Compound, Case, Functional, Remark, ¹⁷O quadrupolar coupling constant C_Q [MHz]
"InGaZnO4 (amorphous, low density, 5.24 g/cm³)", "O atom (bonded to 2 In and 1 Zn at 1.97 to 2.06 Å), defect-free quenched configuration #7", r2SCAN with semicore states, such values missed their lab check; a learned potential made the glass, 2.97